Calculated properties

crystal, system, theory, remark, "solute segregation energy, referenced to a substitutional site in bulk Al₃Sc (negative values favour segregation) [eV]"
W substituting for Al at the Σ5 (210)[001] symmetric tilt grain boundary in L1_2-Al₃Sc, "on an Al site at a distance of 1.9 Å from the grain boundary plane, 1 solute atom per 1.12 nm² of boundary", r2SCAN, not checked against measurements, -0.85